Computed values

formula, symmetry, case, method, remark, result, experiment
SnGeTe2, Pmn21, -, optB86b-vdW, -, total magnetic moment per atom 0.00 μ_B/atom, -
TlIn2Ga2O6(AsO4), "R-3, #148", -, r²SCAN, -, total magnetic moment per atom 0.00 μ_B/atom, -
ZnAl2SnAs4, "I-4, #82", -, HSE06, -, computed E_gap 1.50 eV, -
Mn5RhIr4Pd, P4/nmm, -, r²SCAN, -, shear modulus μ 125 GPa; Young's modulus (Y) 312 GPa, -
CaPt8Cu18Ag4Zn, P4/mmm, -, r²SCAN, -, bulk modulus 162 GPa, -
antifluorite Be2C, -, -, r²SCAN+rVV10, -, shear modulus μ 244 GPa; Young's modulus (Y) 526 GPa, "Young's modulus 344 GPa (ceramic, 298 K, hot pressed, 92% dense, 90-96% pure, flexure)"
Mn3TiN4, "I-42m, #121", neutral N vacancy defect (Vac_N), r²SCAN, -, change in total cell magnetization due to one vacancy 1 μB, -
InTaO3, C2/m, (001) surface, r²SCAN, -, ionization energy 5.22 eV, -
BaCa2Sn3, "Cmcm, #63", -, r²SCAN, -, V/N 33.4 Å^3/atom, -
BeGaAlO4, "Imma, #74", -, HSE06, -, computed E_gap 6.81 eV, -
NaY2S3, P63/mmc, -, r²SCAN, -, V/N 22.3 Å^3/atom, -
Cs11La13N2Se3S20, Pm, -, DD-r²SCANH with spin-orbit coupling, -, computed E_gap 2.65 eV, -
TlCuS, Pnma, -, r²SCAN+rVV10, -, bulk modulus 54 GPa, -
NaBTeO5, Pna21, -, r²SCAN, -, V/N 11.6 Å^3/atom, -
ZnFeCr4O8, "F-43m, #216", -, r²SCAN, -, V/N 10.3 Å^3/atom, -
AgInGeSe2S2, "C2, #5", -, r²SCAN, -, crystallographic density Dx 4.65 g cm⁻³; energy relative to the most stable decomposition products 7 meV atom⁻¹; cohesive energy of the solid 3.35 eV/atom, -
C6H12P6O2N8Cl6, "P-1, #2", -, r²SCAN+rVV10, -, shear modulus μ 6 GPa; Young's modulus (Y) 16 GPa, -
Zr26Pd27Sn25, "R3, #146", -, r²SCAN, -, V/N 21.4 Å^3/atom, -
BaCu9Al4, "R-3m, #166", -, r²SCAN, -, bulk modulus 93 GPa, -
Mg4Pd5Sb4, P-43m, -, r²SCAN+rVV10, -, total magnetic moment per atom 0.00 μ_B/atom, -
Er2RhAs2, "P63/mmc, #194", -, r²SCAN+rVV10, 4f moments left out, total magnetic moment per atom 0.00 μ_B/atom, -
LuBiMg2O6, "P-1, #2", -, r²SCAN, -, bulk modulus 121 GPa, -
Li2GeO3, Cmc21, neutral Ge vacancy, r²SCAN, -, change in total cell magnetization due to one vacancy 2 μB, -
AgIn(CO3)2, P63/m, "(0001) surface, another cut", r²SCAN+rVV10, may be polar, surface formation energy 1.02 J m⁻², -